DFT results

1. atomic Br adsorbed on Mo(110) precovered with 3.6 Br per nm², 1.12 nm² cell: rev-vdW-DF2 shortest adsorbate-to-substrate Br–Mo bond distance 2.63 Å